DFT results

1. (001) CaLa2Zn surface in Immm, orthorhombic, 12.3 Å thick layer: DFT-LDA (remark: doubtful: it includes the strain energy of another functional's geometry) surface energy 1.2 J/m2
2. (110) CaWF6 surface in Fm-3m, cubic, 8.9 Å thick layer: TM (remark: doubtful: it includes the strain energy of another functional's geometry) surface energy 0.5 J/m2
3. (11-20) IrCu3 surface in R-3m, rhombohedral, 7.8 Å thick layer: HSE06 hybrid DFT (remark: doubtful: it includes the strain energy of another functional's geometry) surface energy 2.0 J/m2
4. (110) La5As4Bi surface in I4/mmm, tetragonal, 12.4 Å thick layer: HSE12s (remark: doubtful: it includes the strain energy of another functional's geometry) surface energy 0.5 J/m2
5. TaPt8 in I4/mmm, (110) surface, 17.7 Å film: WC (remark: doubtful: it includes the strain energy of another functional's geometry) surface energy 2.2 J/m2
6. (11-20) Ba2Pt6GaAs surface in R-3m, rhombohedral, 13.4 Å thick layer: BEEF-vdW (remark: doubtful: it includes the strain energy of another functional's geometry) surface energy 0.9 J/m2
7. YVN2 in P63/mmc, (11-20) surface, 7.7 Å film: r2SCAN meta-GGA (remark: doubtful) surface energy 1.9 J/m2
8. (10-10) Ti3TaSn2 surface in P-3m1, trigonal, 8.1 Å thick layer: r²SCAN+SOC (remark: doubtful: it includes the strain energy of another functional's geometry) surface energy 1.8 J/m2